First-principles data

| compound | space group | case | functional | remark | result |
|---|---|---|---|---|---|
| TiPt2S2Se4 | - | isolated sheet, +1% uniaxial strain along the shortest lattice vector | GFN1-xTB (tight binding) | - | hole effective mass (harmonic mean over directions) 0.868 m₀; E_strain 0.456 meV per atom; uniaxial stress (tension positive) 0.410 N/m |
| LaYO3 | Cm | +1% isotropic strain within the (001) plane | DFT-LDA | doubtful: the differences between the cells may be largely numerical noise or rounding | conduction-band effective mass 1.08 m₀ |